Calculated properties

Calculations on the initial uptake of Si2H6 with no inhibitor on bare Si(100), with buckled dimers (p(2×2)) versus dried amorphous SiO2, with strained, exposed Si and 1.4 free OH per nm² (precursor at 10 Pa) with transition-state theory on HSE06-D3(BJ)//r2SCAN+rVV10 (no better than guessing on published processes) (remark: r2SCAN+rVV10 missed its lab check on sticking probabilities; first steps on ideal surfaces, not a film's selectivity; one patch of a glass that a learned potential made; the limits are for a further step that takes 1 s or no time; the slab has a lower form; this approach missed its lab check on selectivity; uptake on dried SiO2 may be too low) yield a lower limit of [log10 R_uptake(bare Si) − log10 R_uptake(dried SiO2)] at 500 °C of 2.0, a lower limit of [log10 R_uptake(bare Si) − log10 R_uptake(dried SiO2)] at 600 °C of 1.2, an upper bound on log10 of the uptake rate ratio of bare Si to dried SiO2 at 500 °C of 5.2 and an upper bound on log10 of the uptake rate ratio of bare Si to dried SiO2 at 600 °C of 6.1.